DFT results

DFT-PBEsol predicts that a neutral Sc-on-Pd antisite in Mg2Sc2Pd (I4/mmm) (25-atom cell) has a density of states within about 0.4 eV of the Fermi level of 0.929 states/eV per atom.

DFT-r2SCAN predicts that a neutral Cl monovacancy (V_Cl) in Fr2AgBiCl6 (Fm-3m) (30 atoms/cell) has a net spin moment of the cell of 1 μB and a largest spin moment on one atom of 0.349 μB.

DFT-PBEsol predicts that Pb5Sn2S7 (P-1) has a volume of 25.1 Å³/atom.

DFT-HSE06 predicts that a Cd dopant on an Al site (Cd_Al) in ordered In0.8Al0.2Sb (I-4) (1/4 substitution) has a calculated gap between filled and empty levels of 0.000 eV.

mBEEF gives CrRh3 (P63/mmc) (remark: doubtful) a net magnetic moment of 0.43 μB/atom.

DFT-HSE06 predicts that a slab cut parallel to the (10-10) plane of Sr2CaAg6 (film thickness ca. 7 Å, Miller–Bravais indices {11-20} in the hexagonal parent, Cd substitution at the outermost Ag positions) (remark: doubtful) has a density of states within about 0.2 eV of the Fermi level of 0.425 states/eV per atom.

SOGGA11 gives a Pt dopant on a Ni site (Pt_Ni) (8-fold site) in Ti3Ni4 (R-3) (1/16 substitution) a density of states within about 0.4 eV of the Fermi level of 0.904 states/eV per atom.

DFT-r2SCAN predicts that a Na dopant on a Ca site (Na_Ca) in tilasite (CaMgAsO4F) (1/4 substitution) has a net spin moment of the cell of 1 μB and a largest spin moment on one atom of 0.345 μB.

DFT-HSE06 gives a (001) film of Ni8Ga2Sb (about 11 Å thick (on the ordered crystal's own axes), with Co for the outermost Ni) a density of states within about 0.2 eV of the Fermi level of 0.273 states/eV per atom, a spin polarisation near the Fermi level of 24.75 % and a largest spin moment on one atom of 2.012 μB.

DFT-PBEsol gives ZrPbO4 (I41/a) an elastic constant C13 of 94.77 GPa, an elastic constant C33 of 255.8 GPa, an elastic constant C44 of 29.70 GPa, a Poisson's ratio (Hill average) of 0.395, a longitudinal speed of sound in a polycrystal of 5.167 km/s and a transverse speed of sound in a polycrystal of 2.156 km/s.

DFT-r2SCAN predicts that AgCuF3(001) surface (Pnma) (5.5 Å slab) (remark: doubtful) has a surface energy of 0.34 J/m2.

HSE12s gives Pd4BiAs3(010) surface (Imm2) (12.0 Å slab) (remark: doubtful: it includes the strain energy of another functional's geometry) a surface energy of 0.92 J/m2.

N12 gives GaB2As2Sb (Cm) (remark: doubtful: the average over energy may be far from the value at the Fermi level itself, and can even change the other way) a density of states within about 0.4 eV of the Fermi level of 0.115 states/eV per atom.

DFT (LDA) predicts that a Ti dopant on a Ga site (Ti_Ga) (site 2 of 3) in InGa5Sb6 (P2) (1/10 substitution) (remark: doubtful: it includes the strain energy of another functional's geometry) has a substitution energy of 1.20 eV.

DFT-r2SCAN predicts that Sr2GeO4 (Fddd) has a formation energy of -2.73 eV/atom.

DFT-r2SCAN predicts that Ge substituting for P (site 1 of 2) in B7P2As3Sb2 (R3m) (1 in 6) has a calculated widest gap near the Fermi level of 0.713 eV and a calculated gap between filled and empty levels of 0.000 eV.

DFT-HSE06 predicts that ZrTiFe2 (P4/mmm) has a density of states within about 0.2 eV of the Fermi level of 0.163 states/eV per atom and a mean Fermi velocity of 5.474 10⁵ m/s.

DFT-r2SCAN predicts that the (100) surface of Zr4TiZn (Cmmm) (10.8 Å film) has a surface energy of 1.62 J/m2.

DFT-PBEsol predicts that Ag2GaBO4 (I-4) has a lattice constant a of 4.845 Å, a lattice constant c of 7.585 Å, a density of 6.721 g/cm³, a mean distance to the nearest neighbour of 1.750 Å and a mean distance from Ag to its 4 nearest neighbours of 2.358 Å.

HSE12s predicts that Nb5V(010) surface (C2/m) (13.6 Å slab) (remark: doubtful: it includes the strain energy of another functional's geometry) has a surface energy of 2.14 J/m2.

DFT-HSE06 predicts that HgGeSe(110) surface (Pmn21) (16.6 Å slab) has a calculated smallest direct gap of 0.990 eV.

DFT-PBEsol gives an Au dopant on a Pt site (Au_Pt) (next to 4 Al, 4 Ni and 4 Pt) in Pt4Ni3Al2 (C2/m) (1/16 substitution) a density of states within about 0.4 eV of the Fermi level of 0.987 states/eV per atom.

HISS gives Au5Zn4Al(110) surface (P4/mmm) (6.7 Å slab) a calculated band gap of 0.00 eV.

DFT-HSE06 predicts that a slab cut parallel to the (110) plane of Sr4Ca3 (approximately 10 Å thick, {110} in cubic notation, with scandium replacing the outermost calcium) has a density of states within about 0.2 eV of the Fermi level of 1.528 states/eV per atom.

r2SCAN+D3(BJ) predicts that HgMg2Se2Te (P3m1) has a mean electron effective mass of 0.12 m_e.

SOGGA gives neutral antisite Sr on the Y sublattice (Sr_Y) in SrYCuS3 (Cmcm) (36-atom supercell, referenced to the pure elements) (remark: doubtful: it includes the strain energy of another functional's geometry) a formation energy of 1.88 eV.

In the lab, undoped TiS2 (1T, P-3m1) shows a band gap of 0.17 eV. DFT-HSE06 gives a F dopant on a S site (F_S) in 1T-titanium disulphide (P-3m1) (1/18 substitution) a calculated widest gap near the Fermi level of 0.782 eV and a calculated gap between filled and empty levels of 0.000 eV.

DFT-PBEsol gives La2ZnN2 (I4/mmm) a density of states within about 0.4 eV of the Fermi level of 0.354 states/eV per atom.

PET-MAD-S 1.6 (machine-learned potential) gives InPd4Bi2Sb (Imm2) a transverse speed of sound in a polycrystal of 1.319 km/s and an elastic Debye temperature of 160.0 K.

DFT-PBEsol gives an Ag dopant on a Cu site (Ag_Cu) (7-fold site) in SrCuBi (R3m) (1/8 substitution) a substitution energy of -0.15 eV.

DFT-HSE06 predicts that Sr substituting for Ba in BaMg5Al2 (Immm) (12.5% Sr) has a density of states within about 0.4 eV of the Fermi level of 0.353 states/eV per atom.

DFT-HSE06 predicts that NaInTiF6 (P312) has a calculated widest gap near the Fermi level of 4.147 eV and a calculated gap between filled and empty levels of 4.147 eV.